Calculated properties

PET-OMat-S (machine-learned potential) run on CaPdRuGe2 (I-4m2) finished: lowest ω_opt(Γ) (< 0 if imaginary) = 131.1 cm-1
TM run on Ag2NiGeS4 (I-4, No. 82) finished: average DOS within approximately ±0.2 eV of the Fermi level = 0.468 states/eV per atom, spin polarization around the Fermi energy = -90.91 %, maximum site-projected spin moment = 1.158 Bohr magnetons
SevenNet-l3i5+D3(BJ) (machine-learned potential) run on CaSn2N2 (R-3m, No. 166) (remark: doubtful: it relaxed to a cell whose proportions differ from the given one's by over 8%; without LO-TO splitting) finished: highest phonon wavenumber at q = 0 (without LO–TO splitting) = 493 cm-1
HISS run on Ba2Ga2AlSi (P-4m2, No. 115) finished: average DOS within approximately ±0.4 eV of the Fermi level = 0.256 states/eV per atom, highest zone-center phonon frequency of the computed cell = 273.4 cm-1
MACE-MPA-0+D3(BJ) (machine-learned potential) run on ZnTaNO2 (I4/mcm, No. 140) finished: ΔHf = -1.50 eV/atom
r2SCAN run on CdRhNiPb (F-43m, No. 216) (remark: without LO-TO splitting) finished: highest phonon wavenumber at q = 0 (without LO–TO splitting) = 160 cm-1
PET-OMAD-S (machine-learned potential) run on Hf2AuCu (P4/mmm) (remark: without LO-TO splitting) finished: highest phonon wavenumber at q = 0 (without LO–TO splitting) = 140 cm-1
r2SCAN run on HgSiS (Pmn21, No. 31) finished: ΔHf = -0.04 eV/atom